Crystal & Method & Remark & Result \\
\hline
amorphous Si11As6Se83 & r2SCAN with HSE06's shift & a learned potential made the glass & refractive index n at λ = 1550 nm 2.430 \\
non-crystalline SiCN:H (33 at.% Si, 12 at.% C, 5 at.% N and 50 at.% H, density 2.086 g/cm³) & r2SCAN+rVV10 & a learned potential made the glass & Young's modulus 85.8 GPa; mean bond length ⟨d⟩ 1.971 Å; formation energy E$_{f}$ -0.0286 eV/atom; calculated pressure 6.3 GPa \\
non-crystalline Si–Li–B–O (20.4 at.% Si, 12.2 at.% Li, 8.2 at.% B and 59.2 at.% O) & r2SCAN with HSE06's shift & a learned potential made the glass & theoretical Tauc band gap 7.11 eV; refractive index n at λ = 633 nm 1.522 \\
amorphous Si55Al20B15Ca10 oxide & r2SCAN+rVV10 & a learned potential made the glass & mass density ρ$_{m}$ 2.438 g/cm^3; Young's modulus 61.9 GPa; mean coordination of the cations 4.13; mean bond length ⟨d⟩ 1.753 Å; formation energy E$_{f}$ -2.98 eV/atom \\
non-crystalline Hf–Ti–Lu–O (17.4 at.% Hf, 11.9 at.% Ti, 4.8 at.% Lu and 65.9 at.% O) & r2SCAN with HSE06's shift & a learned potential made the glass & theoretical Tauc band gap 4.37 eV; refractive index n at λ = 633 nm 2.197 \\
non-crystalline GeSbTe (atomic ratio Ge:Sb:Te = 26:29:45) & r2SCAN+rVV10 & a learned potential made the glass & mass density ρ$_{m}$ 5.753 g/cm^3; Young's modulus 27.9 GPa; CN_avg 2.94; mean bond length ⟨d⟩ 2.790 Å; formation energy E$_{f}$ 0.0561 eV/atom \\
non-crystalline Si–B–O–N (35.1 at.% Si, 6.7 at.% B, 14 at.% O and 44.2 at.% N) & DFT-r2SCAN & a learned potential made the glass & zero-frequency dielectric constant 6.96 \\
amorphous Si54Al24Ta22 oxynitride with 15% N & DFT-HSE06 & a learned potential made the glass & theoretical gap with tail states 3.74 eV \\
non-crystalline Si–Al–O–N (27.9 at.% Si, 12 at.% Al, 33.1 at.% O and 27.1 at.% N) & DFT-r2SCAN & a learned potential made the glass & zero-frequency dielectric constant 7.21 \\
non-crystalline Si–Ba–Ti–O (18.9 at.% Si, 13.2 at.% Ba, 5.7 at.% Ti and 62.3 at.% O) & DFT-r2SCAN & a learned potential made the glass & zero-frequency dielectric constant 10.7 \\
amorphous Si25Te50Se25 & r2SCAN with HSE06's shift & a learned potential made the glass & refractive index n at λ = 1550 nm 2.965 \\
amorphous Zr83Si17 oxide & r2SCAN+rVV10 & a learned potential made the glass & mass density ρ$_{m}$ 5.003 g/cm^3; Young's modulus 127 GPa; mean coordination of the cations 6.06; mean bond length ⟨d⟩ 2.078 Å; formation energy E$_{f}$ -3.54 eV/atom \\